NiCuSrP$_2$ [F222], I$\bar{4}$m2 ordered phase
functional: r2SCAN meta-GGA
density of states within about 0.4 eV of the Fermi energy: 0.320 states/eV per atom

AuCuSr$_4$Sb$_2$ [P4/mmm]
functional: r2SCAN meta-GGA
ΔH$_f$: -0.85 eV per atom